First-principles data

Compound; Space group; System; Functional; Result
(11-20) trigonal ordered Sn0.75Si0.25 surface; P3m1, #156; hydrogen-terminated film, 6.6 Å thick; DFT (PBEsol); γ (relative to bulk and molecular H2) 0.319 J/m²
cubic ordered AlAs0.25Sb0.75; P-43m, #215; -; hybrid DFT (HSE06); computed electronic band gap 1.4 eV
ilmenite cadmium metastannate; -; -; DFT (LDA); enthalpy of formation -1.7 eV per atom
monoclinic Al2 O8 Sc2 Si1; Cm, #8; -; DFT (PBE); computed electronic band gap 3.5 eV